crystal & space group & method & result \\
\hline
Ba12Pd5Pt & C2/m & r2SCAN+rVV10 & elastic stiffness constant C$_{11}$ 31.5 GPa; elastic stiffness constant C$_{12}$ 11.2 GPa; elastic stiffness constant C$_{13}$ 8.1 GPa; elastic stiffness constant C$_{22}$ 31.5 GPa; elastic stiffness constant C$_{23}$ 8.0 GPa; elastic stiffness constant C$_{33}$ 17.8 GPa \\
FeAu3O6 & C2/m & r2SCAN+U & elastic stiffness constant C$_{44}$ 6.4 GPa; elastic stiffness constant C$_{55}$ 120 GPa; elastic stiffness constant C$_{66}$ 65.2 GPa; elastic stiffness constant C$_{15}$ 70.8 GPa; elastic stiffness constant C$_{25}$ -7.3 GPa; elastic stiffness constant C$_{35}$ 51.2 GPa \\
monoclinic Ca$_{2}$RhF$_{8}$ (calcium rhodium fluoride) & C2/m & r2SCAN meta-GGA & elastic stiffness constant C$_{46}$ 13.1 GPa \\
Ca2Ti2O5Se2 & C2/m & r2SCAN meta-GGA & elastic stiffness constant C$_{44}$ 27.0 GPa; elastic stiffness constant C$_{55}$ 23.5 GPa; elastic stiffness constant C$_{66}$ 55.0 GPa; elastic stiffness constant C$_{15}$ -7.0 GPa; elastic stiffness constant C$_{25}$ -1.1 GPa; elastic stiffness constant C$_{35}$ -21.2 GPa \\
monoclinic Y$_{6}$Se$_{5}$ (yttrium selenide) & C2/m & r2SCAN+rVV10 & elastic stiffness constant C$_{46}$ 15.6 GPa \\
ScHf2Fe9 & R-3m & r2SCAN meta-GGA & elastic stiffness constant C$_{11}$ 266 GPa; elastic stiffness constant C$_{12}$ 81.3 GPa; elastic stiffness constant C$_{13}$ 95.3 GPa; elastic stiffness constant C$_{33}$ 284 GPa; elastic stiffness constant C$_{44}$ 74.3 GPa; elastic stiffness constant C$_{14}$ 8.8 GPa \\
C10H11NO8Zn & P21 & r2SCAN+rVV10 & elastic stiffness constant C$_{46}$ 2.6 GPa \\
monoclinic intermetallic Os$_{4}$Al$_{13}$ & C2/m & r2SCAN meta-GGA & elastic stiffness constant C$_{44}$ 89.2 GPa; elastic stiffness constant C$_{55}$ 81.9 GPa; elastic stiffness constant C$_{66}$ 77.5 GPa; elastic stiffness constant C$_{15}$ -20.4 GPa; elastic stiffness constant C$_{25}$ -21.6 GPa; elastic stiffness constant C$_{35}$ 31.5 GPa \\
NaSbF4 & P21/c & r2SCAN+rVV10 & elastic stiffness constant C$_{11}$ 45.0 GPa; elastic stiffness constant C$_{12}$ 8.0 GPa; elastic stiffness constant C$_{13}$ 20.9 GPa; elastic stiffness constant C$_{22}$ 38.2 GPa; elastic stiffness constant C$_{23}$ 14.8 GPa; elastic stiffness constant C$_{33}$ 46.4 GPa \\
CaAl2F8 & C2/c & r2SCAN meta-GGA & elastic stiffness constant C$_{46}$ -12.8 GPa \\
monoclinic intermetallic Mg$_{16}$GaAl$_{12}$ & Cm & r2SCAN meta-GGA & elastic stiffness constant C$_{46}$ -1.6 GPa \\
RbTh2(PO4)3 & C2/c & r2SCAN meta-GGA & elastic stiffness constant C$_{46}$ 2.8 GPa \\
rhombohedral intermetallic Hf$_{2}$CuZn$_{16}$ & R3m & r2SCAN meta-GGA & elastic stiffness constant C$_{11}$ 210 GPa; elastic stiffness constant C$_{12}$ 76.7 GPa; elastic stiffness constant C$_{13}$ 64.6 GPa; elastic stiffness constant C$_{33}$ 207 GPa; elastic stiffness constant C$_{44}$ 66.4 GPa; elastic stiffness constant C$_{14}$ -2.5 GPa \\
monoclinic intermetallic Ti$_{4}$Mn$_{2}$In$_{5}$ & P2/m & r2SCAN meta-GGA & elastic stiffness constant C$_{46}$ 3.3 GPa \\
cubic Au$_{3}$TaTe$_{4}$ (gold tantalum telluride) & P-43m & r2SCAN+rVV10 & elastic stiffness constant C$_{11}$ 56.9 GPa; elastic stiffness constant C$_{12}$ 20.1 GPa; elastic stiffness constant C$_{44}$ 17.2 GPa \\
CaNi4Si4 & I4/m & r2SCAN meta-GGA & elastic stiffness constant C$_{11}$ 201 GPa; elastic stiffness constant C$_{12}$ 146 GPa; elastic stiffness constant C$_{13}$ 54.6 GPa; elastic stiffness constant C$_{33}$ 333 GPa; elastic stiffness constant C$_{44}$ 45.7 GPa; elastic stiffness constant C$_{66}$ 99.6 GPa \\